Computed values

DFT-HSE06 run on Cs4AuHCl2 [P2/m], +1% uniaxial strain along [010] finished: longest distance from Au to its first shell of neighbours = 3.598 Å, mean transverse strain = -0.313 %
DFT-HSE06 run on Ti2CuGe [P4/mmm] finished: bulk modulus = 140 GPa
DFT (LDA) run on BaCa2Al [P4/mmm] finished: formation energy = -0.11 eV per atom
DFT-r2SCAN run on Hf2MoCu [Fm-3m] finished: density = 12.36 g/cm³, mean distance to the nearest neighbour = 2.824 Å, lattice constant a = 6.522 Å, mean distance from the Cu site to its 8 nearest neighbours = 2.824 Å
DFT-r2SCAN run on BaSn3Pd [I4mm] finished: density of states within about 0.2 eV of the Fermi level = 0.330 states/eV per atom, Drude plasma energy (mean over directions) = 4.617 eV, Drude plasma energy (in the basal plane) = 4.972 eV, Drude plasma energy (along c) = 3.809 eV, resistivity times mean free path, ρλ (mean over directions) = 19.41 10⁻¹⁶ Ω m², resistivity times mean free path, ρλ (in the basal plane) = 17.22 10⁻¹⁶ Ω m²
optB86b-vdW run on CaPdAg4 [F-43m] finished: formation energy = -0.20 eV per atom
DFT-r2SCAN run on ZnPInS4 [Imma] finished: density = 3.988 g/cm³, mean distance to the nearest neighbour = 2.403 Å, lattice constant a = 7.279 Å, lattice constant b = 7.440 Å, lattice constant c = 10.44 Å, mean distance from the P site to its 6 nearest neighbours = 2.505 Å
DFT (LDA) run on MnAl5 [P-62m], biaxial ε_∥ = +1.5%, (0001) plane finished: volume = 14.0 Å³ per atom